Computed values

Formula  Functional  Remark  Result
Al₂O₃-SrO-SiO₂ glass (41.8 mol% Al₂O₃ and 14.2 mol% SiO₂, balance SrO)  r2SCAN  a learned potential made the glass  DC dielectric constant 9.17
Sc₂O₃-Ta₂O₅-HfO₂ glass (35.2 mol% Sc₂O₃ and 24.8 mol% Ta₂O₅, balance HfO₂)  r2SCAN+rVV10  a learned potential made the glass  density (d) 6.791 g/cm³; Young's modulus (Y) 123 GPa; mean coordination of the cations 6.03; bond length averaged over all bonds 2.066 angstrom; ΔE_f -3.51 eV/atom
Hf₀.₅₇Zr₀.₄₃OxNy glass (N/(N+O) = 0.2)  r2SCAN+rVV10  a learned potential made the glass  density (d) 7.947 g/cm³; Young's modulus (Y) 147 GPa; mean coordination of the cations 6.29; bond length averaged over all bonds 2.139 angstrom; ΔE_f -3.25 eV/atom
As₃₀Ge₂₄Te₄₆ glass  r2SCAN with HSE06's shift  a learned potential made the glass  index of refraction at 1550 nm 4.155
Ge₀.₅Se₀.₅ glass  r2SCAN with HSE06's shift  a learned potential made the glass  index of refraction at 1550 nm 3.547
B₂₆Co₁₈Fe₄₅Nb₁₁ glass  r2SCAN  a learned potential made the glass  density (d) 7.615 g/cm³; mean coordination 11.9; bond length averaged over all bonds 2.468 angstrom; ΔE_f -0.0387 eV/atom
La₂O₃-Al₂O₃-HfO₂-SiO₂ glass (26 mol% HfO₂, 21.4 mol% Al₂O₃ and 21.4 mol% SiO₂, balance La₂O₃)  r2SCAN with HSE06's shift  a learned potential made the glass  calculated Tauc optical gap 5.96 eV; index of refraction at 633 nm 1.888
Sb₄₉Se₅₁ glass  r2SCAN  a learned potential made the glass  DC dielectric constant 28.4